{"compound": "Ir₅Cr", "space_group": "Cmmm, orthorhombic", "method": "r2SCAN+SOC", "net moment [μB/atom]": 0.18}
{"compound": "SnPt₂Y₂(100) surface", "space_group": "P4/mbm, tetragonal", "system": "7.6 Å film", "method": "DFT-r2SCAN", "density of states within about 0.2 eV of the Fermi level [states/eV per atom]": 0.551}
{"compound": "ZnSrO₂(10-10) surface", "space_group": "P3₁21, trigonal", "system": "11.4 Å film", "method": "DFT (LDA)", "electron affinity [eV]": 2.01}
{"compound": "Ti₂HfGeO₈", "space_group": "Immm, orthorhombic", "system": "fluorine substitutional on oxygen (next to 1 Hf and 2 Ti), 1 in 32", "method": "DFT-PBEsol", "substitution energy [eV]": -0.40}